Q: What does HSE06+D3(BJ) give for Hf2SnS4Se2 (P3m1) (+0.75% biaxial strain in the (0001) plane)?
A: The onset of strong absorption (10 per μm) is 2.581 eV, the reflectance at 589 nm is 27.63 %, the refractive index at 589 nm is 3.216, the extinction coefficient at 589 nm is 0.011, the refractive index at 193 nm is 2.504 and the extinction coefficient at 193 nm is 1.679.

Q: What does hybrid DFT (HSE06) give for K3Ca2F7 (I4/mmm)?
A: The onset of strong absorption (10 per μm) is 9.387 eV, the reflectance at 589 nm is 2.548 %, the refractive index at 589 nm is 1.380, the extinction coefficient at 589 nm is 0.000, the refractive index at 193 nm is 1.448 and the extinction coefficient at 193 nm is 0.000.

Q: What does HSE12 give for selenium (#2) (under an applied pressure of 1 GPa)?
A: The onset of strong absorption (10 per μm) is 2.240 eV, the reflectance at 589 nm is 36.68 %, the refractive index at 589 nm is 4.059, the extinction coefficient at 589 nm is 0.219, the refractive index at 193 nm is 1.517 and the extinction coefficient at 193 nm is 1.652.
In the lab, Se (amorphous) at ambient pressure shows a refractive index of 2.5.

Task: estimate the HSE12 result for Hf2N2Se (#71).
Answer: onset of strong absorption (10 per μm) 4.224 eV, reflectance at 589 nm 21.52 %, refractive index at 589 nm 2.731, extinction coefficient at 589 nm 0.000, refractive index at 193 nm 1.875 and extinction coefficient at 193 nm 1.849

Task: estimate the PBE0 result for Au2InAlSSe3 (#1).
Answer: onset of strong absorption (10 per μm) 4.088 eV, reflectance at 589 nm 19.39 %, refractive index at 589 nm 2.574, extinction coefficient at 589 nm 0.000, refractive index at 193 nm 2.596 and extinction coefficient at 193 nm 1.831

Q: What does DFT (PBEsol) give for LuCuO3 (#57)?
A: The onset of strong absorption (10 per μm) is 1.277 eV, the reflectance at 589 nm is 33.62 %, the refractive index at 589 nm is 2.292, the extinction coefficient at 589 nm is 1.724, the refractive index at 193 nm is 2.132 and the extinction coefficient at 193 nm is 0.685.

Q: What does RS-DDH give for Cs2AlGaC4O12 (#2) (-1% axial strain in the [100] direction)?
A: The onset of strong absorption (10 per μm) is 8.924 eV, the reflectance at 589 nm is 4.689 %, the refractive index at 589 nm is 1.553, the extinction coefficient at 589 nm is 0.000, the refractive index at 193 nm is 1.657 and the extinction coefficient at 193 nm is 0.000.

Task: estimate the DFT (PBEsol) result for 2H-silver aluminate.
Answer: onset of strong absorption (10 per μm) 2.868 eV, reflectance at 589 nm 21.60 %, refractive index at 589 nm 2.737, extinction coefficient at 589 nm 0.000, refractive index at 193 nm 0.928 and extinction coefficient at 193 nm 0.856

Q: What does r²SCAN+D3(BJ) give for CaSbO3 (#148)?
A: The onset of strong absorption (10 per μm) is 2.495 eV, the reflectance at 589 nm is 20.20 %, the refractive index at 589 nm is 2.632, the extinction coefficient at 589 nm is 0.000, the refractive index at 193 nm is 2.049 and the extinction coefficient at 193 nm is 1.069.

Task: estimate the DFT (PBEsol) result for AgCd2InS4 (#8).
Answer: onset of strong absorption (10 per μm) 2.648 eV, reflectance at 589 nm 22.05 %, refractive index at 589 nm 2.729, extinction coefficient at 589 nm 0.315, refractive index at 193 nm 2.145 and extinction coefficient at 193 nm 1.746

Task: estimate the DFT (PBEsol) result for Ac2HfN2Se2 (#139) (in the Ac2HfN2S2 lattice).
Answer: onset of strong absorption (10 per μm) 2.373 eV, reflectance at 589 nm 29.97 %, refractive index at 589 nm 3.380, extinction coefficient at 589 nm 0.350, refractive index at 193 nm 2.292 and extinction coefficient at 193 nm 2.267

Task: estimate the revTPSS result for PtN2O2 (#166) (+2.4% axial strain in the [1-100] direction).
Answer: onset of strong absorption (10 per μm) 2.336 eV, reflectance at 589 nm 24.47 %, refractive index at 589 nm 2.957, extinction coefficient at 589 nm 0.037, refractive index at 193 nm 1.502 and extinction coefficient at 193 nm 0.990